1. GaF$_3$ (amorphous), ligand transfer F* + Hacac → acac* + HF, which hands acac to a top Ga atom (originally bonded to 5 F), 1.39 nm² cell: RPBE//r2SCAN+rVV10 (remark: not checked against measurements; one site of one small amorphous model; other bonds change too) reaction energy (from the separated reactants to the adsorbed products, before desorption) -0.09 eV
2. Co(0001) with 10.7 F per nm² on its terrace, etch step *CoF + *F → CoF2(g) (the Co is an adatom, and takes F from the terrace), 0.84 nm² cell: RPBE//r2SCAN+rVV10 (remark: not checked against measurements) reaction energy (to the adsorbed products, before desorption) -0.26 eV, reaction energy (to the adsorbed product in its lowest form found) -0.55 eV
3. CCCHC(O)CO* → CCCHCO* + CO* on Rh(100): optB88-vdW//rev-vdW-DF2 (remark: not checked against measurements) reaction energy (each species adsorbed separately) -0.96 eV
4. hydrogenated amorphous silicon, with 10% H (modelled as H12Si108), reaction Si-H + HCl → Si-Cl + H2 of one molecule with one Si-H bond, at one 1.49 Å bond picked for a low transition state, with the attacked Si bonded to H at 1.49, Si at 2.40, Si at 2.44 and Si at 2.47 Å, and the leaving H to 1 Si: r2SCAN on r2SCAN+rVV10 geometries (remark: the same calculation in r2SCAN+rVV10 missed its lab check on reaction energies; a learned potential made the glass; some cells of the glass have a lower form) reaction energy (from the free gas and the empty glass, with the by-product removed to the gas, negative if favourable) -0.45 eV
5. hydroxylated α-Al$_2$O$_3$(0001) surface (15.3 bridging OH nm⁻²), reaction O-AlMe(OiPr)* + H2O → O-Al(OH)(OiPr)* + CH4 (co-reactant's ligand exchange; following O-H* + AlMe2(OiPr) → O-AlMe(OiPr)* + CH4; the grafted Al is bonded to one O and one OH of the surface), 1.37 nm² cell: rev-vdW-DF2//r2SCAN+rVV10 (remark: not checked against measurements) reaction energy (from the separated reactants to the separated products, at the best site found) -1.66 eV
6. dissociation of adsorbed HCl into adsorbed Cl and H on Ni(111): rev-vdW-DF2 (remark: not checked against measurements) reaction energy (each species adsorbed separately) -1.69 eV
7. bare monoclinic WO3(001), etch step HF(g) → F (on 1 W) + H (on 1 O) (HF splitting its H-F bond, starting over W and O), 1.08 nm² cell: r2SCAN+rVV10 (remark: not checked against measurements; the product is barely a minimum) reaction energy (from the separated reactants to the product) -0.80 eV
8. reaction Al(C2H5)2(hfac)* → Al(C2H5)2* + hfac* on Al/Cu-terminated η2-CuAl(001) (axes b < c < a), hfac: hexafluoroacetylacetonate: rev-vdW-DF2 (remark: this method puts whole depositions too far uphill) reaction energy (each species adsorbed separately) 0.72 eV
9. Al$_2$SiO$_5$ in the amorphous state, reaction Al-O + H2 → Al-H + H-O of one molecule with one Al-O bond, at one 1.7 Å bond picked for a low transition state and for a low product, with the attacked Al bonded to 4 O, and the leaving O to 2 Al at an angle of 126° to the bond: rev-vdW-DF2 on r2SCAN+rVV10 geometries (remark: the same calculation in r2SCAN+rVV10 missed its lab check on reaction energies; a learned potential made the glass; the search is unsure in glasses with a metal; the attacked bond doesn't fully break) reaction energy (from the free gas and the empty glass, negative if favourable) 0.34 eV
10. breakdown of CH$_2$OH already adsorbed on Al/Ru-terminated RuAl(110) into CH$_2$* and OH*: rev-vdW-DF2 (remark: not checked against measurements) reaction energy (each species adsorbed separately) -1.05 eV
11. elementary step Ir(CH$_2$CHCHCH)* + * → Ir* + CH$_2$CHCHCH* on Ir(100): optB88-vdW//rev-vdW-DF2 (remark: this method puts whole depositions too far uphill) reaction energy (each species adsorbed separately) -0.25 eV
12. elementary reaction SiH$_3$Cl* → SiH$_2$Cl* + H* on Si-terminated WSi$_2$(112) (tetragonal phase) at a preadsorbed Si coverage of 14.5 nm⁻², 1.24 nm² cell: rev-vdW-DF2 (remark: not checked against measurements; the surface itself rearranges; the layer rearranges into a lower form than its reference; an adsorbed state may be short-lived; the search may have missed a lower arrangement of the layer) reaction energy (each species adsorbed separately) -1.25 eV